{"formula": "trigonal AuCuSn2", "sg": "P-3m1", "case": "+3.6% uniaxial strain along [0001]", "xc": "PET-OMat-S (machine-learned potential)", "volume [Å³ per atom]": 21.7}